compound & case & method & remark & mean distance from N to 3 Si neighbours (for the defect's N, 64-site cell, one k-point) [Å] \\
\hline
Si-I & nitrogen–germanium defect pair (N$_\text{i}$–Ge$_\text{Si}$), charge state 0, Cs symmetry & RPBE at r²SCAN's lattice & further local modes may be missing & 1.762 \\